First-principles data

We ran GGA-PBEsol on 10-atom ruthenium nanoislands of triangular shape supported on the (0001)-oriented surface of ruthenium in P63/mmc (no reconstruction, monatomic height, on regular lattice sites, (6×6) surface cell, bounded by A-type (square microfacet) and B-type (triangular microfacet) steps, respectively) (remark: not checked against measurements; includes the corners and the periodic images) and found that its E(A-step island) − E(B-step island) is 1246 meV and its energy difference between A-step and B-step islands (E_A − E_B) per atomic spacing of perimeter is 92.9 meV.